DFT results

DFT (r2SCAN) gives an O guest atom in an interstitial hole of the asymmetric 64° (8 -9 1 12)/(3 2 -5 -18) grain boundary of A3 (hcp) Ru (site at rank 30 of 159 in descending stability according to a machine-learned interatomic potential, solute atoms per area 0.8 nm⁻²) a smallest distance between an oxygen atom and any ruthenium atom of 1.95 Å, a Bader charge on the oxygen solute of -0.98 e and a Voronoi atomic volume at the oxygen solute of 10.4 Å3.